Simulation summary

interstitial C near the interface of SiO2 on 4H-SiC(11-20), 0.9 Å into the amorphous SiO2 from interface 1, bonded to 1 C + 1 O at charge +2, bonded to 1 O at charge -2 | DFT (r2SCAN) (remark: one site in one model; includes a wider rearrangement of the stack; the defect moves or rebonds away from this site; not converged with the cell's size; its depth differs with its charge; the same calculation in HSE06 missed its lab check) | effective correlation energy U (charge 0) 3.53 eV | effective correlation energy U (charge -1) -0.96 eV
O2 molecule at an interstitial site in amorphous InGaZnO with an In:Ga:Zn ratio of 4:2:3, at the edge of a void, where it stays an S = 1 O2 molecule at net charge 0, one O with no metal neighbor and the other attached to In at 2.58 Å | DFT (r2SCAN) (remark: a learned potential made the glass; not checked against measurements, and a related check on crystals missed; one site in one model) | effective correlation energy U 0.18 eV
O2 interstitial in melt-quenched amorphous InGaZnO4 (quench rate: 3 K/ps), at a void-edge site hosting molecular O2 (S = 1) at q = 0, neither O coordinated to a metal | DD-PBE0 (remark: a learned potential made the glass; not checked against measurements, and a related check on crystals missed; one site in one model) | effective correlation energy U 0.26 eV
a Si vacancy near the interface of pseudomorphic Si0.5Ge0.5 on Si(001), 2.1 Å into the Si0.5Ge0.5 from interface 1, at a site bonded to 2 Ge + 2 Si | HISS (remark: one site in one model; a nearby site is lower; a lower state of another sort isn't counted; the same calculation in HSE06 missed its lab check) | effective correlation energy U (charge -1) 0.25 eV
N on O's site in amorphous In-Ga oxide (In:Ga = 2:1), at an O site originally bonded to In at 2.08 Å, In at 2.14 Å, In at 2.15 Å, In at 2.40 Å | HSE06 (relaxed in HSE06) (remark: a learned potential made the glass; not checked against measurements, and a related check on crystals missed; one site in one model) | effective correlation energy U 0.57 eV
interstitially incorporated O2 molecule in amorphous indium-gallium oxide (In:Ga molar ratio of 3:1), at a void-edge site hosting molecular O2 (S = 1) at q = 0, neither O coordinated to a metal | HSE06 (relaxed in HSE06) (remark: a learned potential made the glass; not checked against measurements, and a related check on crystals missed; one site in one model) | effective correlation energy U 0.49 eV
interstitial O near the interface of amorphous Al2O3 on amorphous InGa3Zn2O8, 0.9 Å into the amorphous InGa3Zn2O8 from interface 2, bonded to 1 Al + 1 Ga + 1 O at charge +2, bonded to 1 Ga + 1 In + 1 Zn at charge -2 | HISS (remark: one site in one model; includes a wider rearrangement of the stack; the defect moves or rebonds away from this site; not converged with the cell's size; its depth differs with its charge; the same calculation in HSE06 missed its lab check) | effective correlation energy U (charge 0) 1.87 eV | effective correlation energy U (charge -1) -1.54 eV
a Ga vacancy near the interface of Al2O3 on GaN(0001), 6.1 Å into the GaN from interface 1, the Ga face, (0001), of GaN against Al2O3, at a site bonded to 4 N | DFT (r2SCAN) (remark: one site in one model; not converged with the cell's size; the same calculation in HSE06 missed its lab check) | effective correlation energy U (charge -2) 0.31 eV
interstitial hydrogen near the interfaces of Si3N4 with the two polar faces of Al0.25Ga0.75N, 3.6 Å into the Al0.25Ga0.75N from interface 1, the metal face, (0001), of Al0.25Ga0.75N against Si3N4, bonded to 1 N at charge +1, bonded to 1 Al + 2 Ga at charge -1 | TASK (remark: one site in one model; the H stays a proton, with its electrons on the stack's own atoms; its depth differs with its charge; the same calculation in HSE06 missed its lab check) | effective correlation energy U (charge 0) -1.28 eV
peroxo species hosting self-trapped holes (charge state +2) in the amorphous phase of In2O3, on atoms within a few Å of an O site at the VBM, initial O–In bond lengths 2.09, 2.15 and 2.25 Å | HSE06 (relaxed in HSE06) (remark: a learned potential made the glass; not checked against measurements, and a related check on crystals missed; one site in one model; includes a lasting rearrangement of the glass) | effective correlation energy U -0.61 eV
interstitial O in a non-crystalline In-Ga-Zn mixed oxide (In:Ga:Zn = 2:3:1 by moles of metal), site where the 0 charge state forms a peroxide anion, each O coordinated to two Ga, at 1.93 and 1.96 Å for one O and 2.00 and 2.07 Å for the other | DFT (r2SCAN) (remark: a learned potential made the glass; not checked against measurements, and a related check on crystals missed; a single hole may be bound too weakly; one site in one model; includes a lasting rearrangement of the glass) | effective correlation energy U -0.67 eV
N_O defect in a-In-Ga-Zn-O with a cation ratio of In:Ga:Zn = 3:1:2, on a fourfold-coordinated O site with In neighbors at 2.08, 2.16, 2.20 and 2.28 Å in the defect-free host | DFT (r2SCAN) (remark: a learned potential made the glass; not checked against measurements, and a related check on crystals missed; a single hole may be bound too weakly; one site in one model) | effective correlation energy U 0.27 eV